We ran MACE-MPA-0+D3(BJ) (machine-learned potential) on AlInO₃ (Cm) and found that its formation energy is -2.37 eV/atom.

When the Sb(Se) defect (site 2 of 3) in TiSSe (P3m1) (x_Sb = 16.7%) is calculated with PBE+D3(BJ), the lattice constant a is 3.399 Å, the lattice constant c is 17.58 Å, the mean distance from the doped site to its 3 nearest neighbours is 2.922 Å and the change in volume per atom is 1.265 %.